Computed values

Cl₆HK₂Sc in C2/m by r2SCAN+rVV10 → m* of holes at 9° from the normal to (001) 0.66 m0, mh at 9° to [100] 1.6 m0
La4AlSnO in Cmcm by DFT (r2SCAN) → μ0M 0.033 T, electron spin polarisation at εF 38 %
Na2Cu2TeO6 in C2/m by r2SCAN+U → mean local plus induced spin moment per Cu atom 1 μ_B
C10H17NO5S in C2 by r2SCAN+rVV10 → ΔEf -0.4 eV/atom